{"formula": "ZnF2(110) with one added ZnF2 unit", "case": "ligand transfer F* + SiCl4 → Cl* + SiFCl3, which hands Cl to the added Zn atom (originally bonded to 5 F), 1.65 nm² cell", "xc": "r2SCAN+rVV10", "chlorine-zinc distance in the transition-state geometry, for the bond that forms [angstrom]": 2.42, "silicon-fluorine distance in the transition-state geometry, for the bond that forms [angstrom]": 2.31, "interatomic Si-Cl distance in the activated complex (bond cleaved by the reaction) [angstrom]": 2.13, "F-Zn distance at the transition state, a bond that the reaction breaks, shorter of two [angstrom]": 1.95, "F–Zn distance at the saddle point, longer of two bonds broken by the reaction [angstrom]": 2.01, "ν_imag of the transition state (lower bound) [1/cm]": 80}